DFT results

When AgZn8Sb16F63 (Cm) is calculated with rev-vdW-DF2, the theoretical band gap E_g is 1.92 eV.

When Ca4I12LiNaRb2 (C2/m) is calculated with r2SCAN+rVV10, the enthalpy of formation is -1.72 eV atom⁻¹.

When In2MgS2Se2 (Imma) is calculated with hybrid DFT (HSE06), the theoretical min. direct gap is 1.33 eV.

We ran DFT (r2SCAN) on Li3YN2 (P-3m1) and found that its shear modulus of elasticity is 98 GPa and its tensile modulus is 229 GPa.

When the (021) face of AsB3P2 (Cc) is calculated with DFT (r2SCAN) (remark: may be polar), the γ_surf is 1.90 J m⁻².

When GaSi5Ta3 (C2) is calculated with DFT (r2SCAN), the magnetization M is 0.00 μ_B/atom.

When CdCsTe3Tm (Cmcm) is calculated with G0W0 with the Wannier-Mott model (from r2SCAN) (remark: with the binding by the Wannier-Mott model; 4f levels left out), the theoretical optical gap E_opt from G_0W_0 plus the Bethe-Salpeter equation is 2.80 eV and the energy of the lowest-lying direct excitonic state at the G₀W₀+BSE level is 2.84 eV. When it is measured, the band gap is 2.01 eV (orthorhombic).

We ran DFT (r2SCAN) on Ag4NiSn4 (P-6m2) and found that its magnetization M is 0.00 μ_B/atom.